According to ωB97M-V/SMD//B3LYP-D4 with no outer waters, aqueous [AlF6]³⁻ (octahedral, singlet) has an Al–F Wiberg BO of 0.41.